DFT results

LAK on r2SCAN geometries run on Si-doped InSb (F-43m, 4.5×10²⁰ cm⁻³, 3.12% of In sites substituted), neutral dopants in a periodic supercell, lattice constants fixed at the undoped r2SCAN+rVV10 values, without SOC (remark: the same calculation in HSE06 missed its lab check; the sampled k-points may miss some valleys) finished: conduction-electron optical mass m_opt = 0.186 m₀, bare free-carrier plasmon energy = 1.83 eV